Calculated properties

Crystal	Case	Functional	Remark	Energy difference ΔE w.r.t. the monoclinic (m) film [meV per formula unit]
antipolar Pbca phase of HfO2 with Al substituted on 6.25% of the cation sites and 1.56% of the O sites vacant for charge compensation	epitaxially strained to the (001) plane of the polar phase at +3% biaxial strain, in its own lowest-energy orientation, single Hf30Al2O63 SQS	LDA	not checked against measurements	102.3
antipolar orthorhombic (Pbca) ZrO2 with Ge on 6.25% of the cation sites	clamped to the polar phase's (001) plane at +3% biaxial strain, in its own lowest orientation, one quasi-random Zr30Ge2O64 cell	HSE06 on r2SCAN+rVV10 geometries	not checked against measurements	159.4
Al-doped tetragonal (P42/nmc) Hf0.5Zr0.5O2 with Al on 6.25% of cation sites and compensating vacancies on 1.56% of O sites	epitaxially strained to the (111) plane of the polar phase at +3% biaxial strain, in its own lowest-energy orientation, single Hf15Zr15Al2O63 SQS	HSE06 on r2SCAN+rVV10 geometries	the same calculation in r2SCAN+rVV10 missed its lab check; the tetragonal cell is distorted, and is tetragonal only on average	17.2
Si-doped tetragonal Hf0.5Zr0.5O2 (P42/nmc) with 6.25% of the cation sites substituted	epitaxially strained to the (111) plane of the polar phase at +1% biaxial strain, in its own lowest-energy orientation, single Hf15Zr15Si2O64 SQS	r2SCAN+rVV10	this method missed its lab check; the monoclinic phase is strongly distorted; the tetragonal cell is distorted, and is tetragonal only on average	-67.2
antipolar orthorhombic (Pbca) ZrO2 with Si on 6.25% of the cation sites	clamped to the polar phase's (001) plane at +3% biaxial strain, in its own lowest orientation, one quasi-random Zr30Si2O64 cell	LDA	not checked against measurements	108.6
silicon-doped HfO2, antipolar orthorhombic phase (Pbca), dopant concentration 6.25% of cation sites	epitaxially strained to the (001) plane of the polar phase at +3% biaxial strain, in its own lowest-energy orientation, single Hf30Si2O64 SQS	r2SCAN	not checked against measurements	143.5
antipolar Pbca phase of ZrO2 with Al substituted on 6.25% of the cation sites and 1.56% of the O sites vacant for charge compensation	epitaxially strained to the (111) plane of the polar phase at +3% biaxial strain, in its own lowest-energy orientation, single Zr30Al2O63 SQS	r2SCAN+rVV10	not checked against measurements	62.9
antipolar Pbca phase of Hf0.5Zr0.5O2 with Ga substituted on 6.25% of the cation sites and 1.56% of the O sites vacant for charge compensation	epitaxially strained to the (111) plane of the polar phase at -2% biaxial strain, in its own lowest-energy orientation, single Hf15Zr15Ga2O63 SQS	r2SCAN	not checked against measurements; the monoclinic phase is strongly distorted	8.9